Computed values

With r²SCAN, we obtain for Sn2MgBaSe6 in C2/m a theoretical smallest direct band-gap energy E_g,dir of 1.44 eV.